Computed values

## Ti4BTe2 (space group I4/m)
r²SCAN results
density of states at the Fermi level with spin-orbit coupling: 0.31 per eV per atom